Calculated properties

- CsLu3O4F2 [P-3m1]: HSEsol computed least direct gap 4.06 eV, density 8.37 g/cm³, energy above competing phases 175 meV/atom